Formula	Case	Functional	Shortest bond from adsorbate O to surface Rh [Å]	Longest C-H bond length within the adsorbate [Å]	C-C bond length within the adsorbate [Å]	C-O bond length within the adsorbate [Å]
CH₃CH₂O on MeCp-covered Rh(111) (MeCp coverage 1.9 nm⁻²)	lateral cell area: 1.57 nm²	rev-vdW-DF2	2.13	1.11	1.52	1.43